| Crystal | Symmetry | Case | Method | Remark | Result | measured |
|---|---|---|---|---|---|---|
| Zr₂TiC₂ | C2/m | (010) facet, 4.7 Å film | DFT-r2SCAN | - | electron work function 3.51 eV | - |
| WS3 | P4/nmm | - | revTPSS | doubtful: it includes the strain energy of another functional's geometry | formation enthalpy 0.01 eV per atom | - |
| Ga₂Al₅As₇ | Imm2 | neutral O in an interstitial position (Oᵢ), 28-atom cell, from the pure elements | DFT-r2SCAN | - | defect formation energy -1.71 eV | - |
| InBiO₂ | P6₃/mmc | (101̄0) facet, 8.7 Å film | r²SCAN+D3(BJ) | doubtful | density of states N(E) averaged over approximately EF ± 0.2 eV 0.158 states/eV per atom | - |
| LiAuP₂ | C2/m | - | DFT (LDA) | - | computed occupied-unoccupied gap 0.063 eV | - |
| Fe5Co7Pt2 | C2/m | - | vdW-DF | - | density of states N(E) averaged over approximately EF ± 0.4 eV 0.861 states/eV per atom; spin polarisation in the vicinity of the Fermi level -59.73 %; largest on-site spin moment 2.812 μ_B | - |
| K₂TaSnO₆ | Fm3̄m | neutral vacancy on the O sublattice (VO), 30-atom cell | DFT-HSE06 | - | density of states N(E) averaged over approximately EF ± 0.4 eV 0.243 states/eV per atom | - |
| GaAl₅P₃As₃ | Pm | neutral vacancy on the P sublattice (VP) (site 2 of 3), 24-atom cell, from the pure elements | TM | doubtful: it includes the strain energy of another functional's geometry | defect formation energy 4.01 eV | - |
| ScCoCuSn | F4̄3m | - | HISS | - | density of states N(E) averaged over approximately EF ± 0.4 eV 0.510 states/eV per atom | - |
| YMoN₃ | C2/c | (001) facet, 8.6 Å film | DFT-HSE06 | doubtful: it includes the strain energy of another functional's geometry | γ_surf 1.54 J m⁻² | - |
| Nb₅Mo₄Co | P4/mmm | (110) facet, 9.0 Å film | DFT-HSE06 | doubtful: it includes the strain energy of another functional's geometry | γ_surf 2.23 J m⁻² | - |
| BeHg₄Se₅ | I4̄ | - | rMS-RPBEl | - | formation enthalpy -0.26 eV per atom | - |
| NbPd₅Ag₂ | I4/mmm | substitutional In on the Pd site (InPd) (next to 4 Ag, 2 Nb and 6 Pd), 1 in 20 | r²SCAN+D3(BJ)-ATM | - | density of states N(E) averaged over approximately EF ± 0.4 eV 0.456 states/eV per atom | - |
| PdNiSn | P6̄2m | - | DFT-PBEsol | - | mean atomic volume 15.3 Å³/atom | - |
| Sr3AsBi | Pmmn | - | DFT-HSE06 | - | computed band gap Eg 1.14 eV | - |
| Rb2PdSSe | Imm2 | neutral Pd vacancy, 35-atom cell | DFT-r2SCAN | - | largest on-site spin moment 0.325 μ_B | - |
| RuNiAl₁₂ | Amm2 | neutral Ni interstitial (Niᵢ), 28-atom cell, from the pure elements | DFT-r2SCAN | - | defect formation energy -0.75 eV | - |
| TiCu₂ | Fd3̄m | - | optB86b-vdW | - | density of states N(E) averaged over approximately EF ± 0.4 eV 1.109 states/eV per atom; spin polarisation in the vicinity of the Fermi level 33.10 %; largest on-site spin moment 1.136 μ_B | - |
| Ag₄Al₃ | R3̄m | - | DFT-r2SCAN | - | density of states N(E) averaged over approximately EF ± 0.2 eV 0.241 states/eV per atom | - |
| ScTi₂Ru₃ | P4/mmm | (101) facet, 11.7 Å film | DFT-r2SCAN | - | γ_surf 2.69 J m⁻² | - |
| ZnTe | R-3m | sheet, 1 layer | rSCAN | - | computed Eg (direct) 1.329 eV | bulk ZnTe (F-43m): band gap = 2.26 eV (bulk) |
| layered LiRhO₂ | - | (112̄0) facet, 9.1 Å film | DFT-HSE06 | - | computed Eg (direct) 1.143 eV | - |
| V₂Ir₉Zn | P4/mmm | substitutional Cr on the vanadium site (Cr_V), 1 in 8 | vdW-DF2 | - | density of states N(E) averaged over approximately EF ± 0.4 eV 0.797 states/eV per atom | - |
| Sc₂Ni₃Si | P6₃/mmc | (101̄0) facet, 8.6 Å film | HSE12 | - | electron work function 3.67 eV | - |
| Tl₂HgBr₄ | C2/m | (001) facet, 22.2 Å film | DFT-r2SCAN | - | VBM depth below vacuum 6.05 eV | - |
| AgCu2 | P-3m1 | (11-20) surface, 4.0 Å film | DFT-HSE06 | - | density of states N(E) averaged over approximately EF ± 0.2 eV 0.250 states/eV per atom | - |
| MoGeO₂ | R3̄m | - | DFT-PBEsol | - | elastic modulus C13 46.28 GPa; elastic modulus C33 408.9 GPa; elastic modulus C44 48.21 GPa; Poisson's ratio νH in the Hill approximation 0.279; vL (polycrystal) 6.155 km/s; polycrystalline shear wave velocity 3.410 km/s | - |
| CoB2SnO6 | R-3 | Bi substituting for Sn, 1 in 4 | optB88-vdW | doubtful | computed largest energy gap near the Fermi level 0.868 eV | - |
| Heusler FeCo2Ge | Fm-3m | - | PBEsol+DMFT | - | max. long-lived d moment (PM state) 2.576 μ_B; largest equal-time local magnetic moment of any d shell 2.762 μ_B | - |
| YVO₃ | Pnma | substitutional Br on the O site (Br_O) (4-fold site), 1 in 24 | DFT-PBEsol | - | density of states N(E) averaged over approximately EF ± 0.4 eV 0.456 states/eV per atom; spin polarisation in the vicinity of the Fermi level 96.73 %; M_tot per cell 17 μ_B; largest on-site spin moment 1.608 μ_B | - |
| KRb2Tl3I6 | C2/m | - | TPSS | - | electron effective mass m* 0.46 m₀ | - |
| MnCu₄S₅ | I4̄ | (100) facet, 4.0 Å film | DFT-r2SCAN | - | magnetic moment per atom 0.24 μB/atom | - |